First-principles data

crystal & space group & system & functional & remark & net spin moment [Bohr magnetons per atom] \\
\hline
trigonal F$_{6}$NiSn$_{2}$ & P$\bar{3}$, No. 147 & FM & BEEF-vdW & - & 0.22 \\
orthorhombic MnRu & Imma, No. 74 & lattice fixed to that of VRu & r2SCAN meta-GGA & - & 1.79 \\
tetragonal Cl$_{5}$MoORb$_{2}$ & I4mm, No. 107 & - & DD-r2SCANH & - & 0.11 \\
tetragonal AlCoCuRu & P4mm, No. 99 & - & r2SCAN meta-GGA & - & 0.55 \\
monoclinic Cs$_{4}$IrS$_{4}$ & C2/m, No. 12 & - & HISS & not the ground state & 0.33 \\
orthorhombic Co$_{3}$Pt$_{5}$ & Pmm2, No. 25 & - & optB88-vdW & - & 0.89 \\
cubic AlFeLa$_{2}$Se$_{6}$ & Fm$\bar{3}$m, No. 225 & - & DFT (PBEsol) & - & 0.24 \\
tetragonal CoFe$_{2}$Ni$_{4}$Pd & P4/mmm, No. 123 & - & HSE03 & - & 1.47 \\